DFT results

Crystal  System  Functional  Remark  Length of the new O-Ta bond in the product [Å]
non-crystalline Ta2O5 with 4.7 surface OH groups per square nanometer  reaction C4H10O3P* + H2O → BuPO3H2 + OH* at a full inhibitor layer of butylphosphonic acid (bound by BuPO3H2 + OH* → PC4H10O3* + H2O; 4.7 per nm²), 1.27 nm² supercell  r²SCAN+rVV10  one patch of a glass that a learned potential made; the reference surface relaxed to a lower form; the slab has a lower form  2.21